Simulation summary

DFT-LDA run on YSc2InN4 (P-42m) finished: average electronic part of the relative permittivity = 6.838, direction-averaged n(0) = 2.615, birefringence (n_e − n_o) = 0.018